- ordered PdSi0.5Ge0.5(001) slab [P2_1], 5.4 Å thick film: DFT-r2SCAN (remark: doubtful) DOS within ~0.2 eV of EF 0.219 states/eV per atom
- In-Al compound In6Al, (100) slab, roughly 12 Å in thickness, outermost In sites occupied by Sn: DFT-r2SCAN (remark: doubtful) DOS within ~0.2 eV of EF 0.359 states/eV per atom
- HfMoN2 [P-6m2]: AM05 DOS within ~0.2 eV of EF 0.436 states/eV per atom, Fermi velocity averaged over the Fermi surface 4.631 10⁵ m/s
- Ca2PtZn [Amm2]: DFT-PBEsol DOS within ~0.2 eV of EF 0.564 states/eV per atom, Fermi velocity averaged over the Fermi surface 4.876 10⁵ m/s
- NiGa2Se4 [I-42m], (101) surface, 14.8 Å film: DFT-PBE DOS within ~0.2 eV of EF 0.465 states/eV per atom, spin polarization near the Fermi level -69.74 %, largest on-site spin moment 1.122 μB
- γ-TiAl [P4/mmm]: DFT-r2SCAN DOS within ~0.2 eV of EF 0.806 states/eV per atom, Fermi velocity averaged over the Fermi surface 4.046 10⁵ m/s
- pyrite-type platinum dibismuthide(001) slab [Pa-3], 10.1 Å thick film: RPBE DOS within ~0.2 eV of EF 0.434 states/eV per atom
- Ru-Ir compound RuIr [R-3m], (11-20) slab, 4.0 Å thick film: DFT-PBEsol DOS within ~0.2 eV of EF 1.132 states/eV per atom
- RbKRe4As4 [C2/m], (010) surface, 7.9 Å film: DFT (LDA) DOS within ~0.2 eV of EF 0.755 states/eV per atom
- D022 VAl3 [I4/mmm], (100) surface, 7.5 Å film: DFT-PBEsol DOS within ~0.2 eV of EF 0.672 states/eV per atom, spin polarization near the Fermi level -3.83 %, largest on-site spin moment 0.802 μB
- CrB [Cmcm]: rev-vdW-DF2 DOS within ~0.2 eV of EF 0.670 states/eV per atom, Fermi velocity averaged over the Fermi surface 3.369 10⁵ m/s
- face-centered cubic gold(110) slab, 10.1 Å thick film: DFT-PBEsol DOS within ~0.2 eV of EF 0.329 states/eV per atom